Simulation summary

crystal  symmetry  case  functional  DOS within ~0.4 eV of E_F [states/eV per atom]
Rh₅Sn₇ intermetallic  No. 107  neutral Sn-on-Rh antisite defect (Sn_Rh) (10-fold site), 36-atom supercell  PBEsol  0.361